PBEsol gives PbSiGe₂ [P3m1] a lattice constant a of 4.163 Å, a lattice constant c of 13.86 Å, a density of 6.077 g/cm³, a mean distance to the nearest neighbour of 2.492 Å, a shortest distance from Si to its first shell of neighbours of 2.354 Å and a longest distance from Si to its first shell of neighbours of 2.689 Å. GW (G0W0 from PBE) predicts that cubic calcium zirconium trioxide [Pm-3m] (P = 3 GPa) has a calculated smallest direct gap of 5.414 eV. PET-OMat-S+D3(BJ) (machine-learned potential) predicts that HfSSe [C2/m] has a lowest optical phonon at the zone centre (negative if imaginary) of 55.37 cm⁻¹. PBE gives Li₂MnCd₂Si₃ [Pn-3m] a lattice constant a of 6.518 Å.